r2SCAN run on tetragonal SrAgSi [I-4m2, no. 119] finished: unscreened plasma energy of the conduction electrons = 2.88 eV, minimum principal-axis bare plasma energy ħω_p,min = 2.66 eV, lowest plasmon energy ħω_pl = 4.83 eV, width Δ(ħω) of the transparency band above the plasmon = 0.00 eV, plasmonic quality factor −ε1/ε2 at 633 nm = 0.14, solar energy absorption of an opaque layer = 48 %
r2SCAN run on trigonal CoNiAs2 [P-3m1, no. 164] finished: unscreened plasma energy of the conduction electrons = 5.09 eV, lowest plasmon energy ħω_pl = 8.05 eV, plasmonic quality factor −ε1/ε2 at 633 nm = 0.41, solar energy absorption of an opaque layer = 39 %, daylight transmittance of a 10 nm film = 33 %, interband ε2 averaged over 800–2500 nm = 37